Computed values

With r2SCAN with HSE06's opening, we obtain for a-SiO2/predominantly crystalline HfO2 with an oxide dipole layer of Zr (remark: a learned potential made the glass) a calculated band gap of the slab of 5.052 eV.

With r2SCAN with HSE06's opening, we obtain for SiO2(amorphous)/HfO2(largely crystalline) with a layer of 75% P–25% Dy mixed oxide (remark: a learned potential made the glass; 4f levels left out) a calculated band gap of the slab of 4.803 eV.

Calculations on SiO2(amorphous)/HfO2(largely crystalline) with a layer of 50% Nb–50% Zr mixed oxide with r2SCAN with HSE06's opening (remark: a learned potential made the glass) yield a calculated band gap of the slab of 4.399 eV.